Simulation summary

Within DFT-HSE06, In5AlP5As (Pm) is found to have a theoretical largest energy gap near the Fermi level of 1.445 eV and a theoretical energy separation between the highest filled and lowest empty states of 1.445 eV. Within B3PW91, Cu4La3SbO4S2Se2 (I4mm) (remark: doubtful: it includes the strain energy of another functional's geometry) is found to have a Cu2Sb2O2SSe–Cu2La2O2SSe mixing energy (P4mm endmembers as reference) of -28.97 meV/atom.